Calculated properties

monoclinic Li2Na2O4Ti (space group C2/m, #12)
functional: r²SCAN
lowest optical phonon at the zone centre (negative if imaginary): -131.7 cm⁻¹
mean electronic relative permittivity: 3.443
long-wavelength refractive index (mean over directions): 1.855

tetragonal GeMo2Si3 (space group P4mm, #99)
functional: PBEsol
resistivity at 300 K: 17.6 μΩ cm

monoclinic GeK3Se3 (space group C2/m, #12)
functional: GW (G₀W₀@r2SCAN)
calculated band gap: 3.73 eV

tetragonal HfMgN2 (space group I4_1/amd, #141)
functional: WC
calculated band gap: 0.69 eV